crystal  symmetry  case  functional  remark  binding energy to the dislocation (positive if they attract, charge +1) [eV]
elemental silicon  Fd-3m, #227  positive (interstitial-type) Frank partial with an Fe interstitial, Burgers vector 1/3⟨111⟩, line along ⟨110⟩, fault plane (111), core structure: 5/7 ring, with every atom fourfold, one defect per 15.4 Å of line  dielectric-dependent r²SCAN hybrid on r²SCAN geometries  the same calculation in r2SCAN missed its lab check  0.59